Na3Th(PO4)(P2O7) [P-1] / r²SCAN / shear modulus of elasticity 26.7 GPa / modulus of elasticity 71.0 GPa / transverse contraction ratio 0.33 / mass density 4.17 g/cc / modulus of hydrostatic compression 66.7 GPa / Ranganathan–Ostoja-Starzewski anisotropy index 0.74
LuNi [Pnma] / r²SCAN / shear modulus of elasticity 31.3 GPa / modulus of elasticity 84.8 GPa / transverse contraction ratio 0.35 / mass density 10.5 g/cc / modulus of hydrostatic compression 94.9 GPa / Ranganathan–Ostoja-Starzewski anisotropy index 0.61
Na3Cr(PO4)2 [C2/m] / r2SCAN+U / shear modulus of elasticity 53.3 GPa / modulus of elasticity 134 GPa / transverse contraction ratio 0.26 / mass density 3.32 g/cc / modulus of hydrostatic compression 90.3 GPa / Ranganathan–Ostoja-Starzewski anisotropy index 0.99
Cr4Se3S3 [R3] / r²SCAN / shear modulus of elasticity 49.1 GPa / modulus of elasticity 118 GPa / transverse contraction ratio 0.21 / mass density 4.81 g/cc / modulus of hydrostatic compression 66.6 GPa / Ranganathan–Ostoja-Starzewski anisotropy index 0.15